Computed values

Crystal, Symmetry, Case, Functional, Result
α-B, No. 166, "Be substitutional (6-fold site), substitution level 1/48", r2SCAN, net spin moment of the cell 1 μB; largest spin moment on one atom 0.252 μB
Ga₄La₃PdPt₃, No. 44, -, PET-MAD-S 1.6 (machine-learned potential), energy of formation -1.04 eV per atom